Computed values

Lu2Ge2O5 [P-3m1] was studied in DFT (r2SCAN), where its electron effective mass equals 0.38 m_e.
Cu2AgPt [Pmm2] was studied in DFT (r2SCAN), where its volume equals 14.0 Å³/atom.
Ba2Ca2SbBiSe [I4mm] was studied in MS1 (remark: doubtful: it includes the strain energy of another functional's geometry), where its formation energy equals -1.31 eV/atom.
Within r²SCAN+rVV10, 2H-WTe2 [P63/mmc] (uniaxial strain ε = +1.5% along [11-20]) is found to have a reflectance at 589 nm of 42.97 %, a refractive index at 589 nm of 4.484, an extinction coefficient at 589 nm of 1.172, a refractive index at 193 nm of 1.417 and an extinction coefficient at 193 nm of 2.078.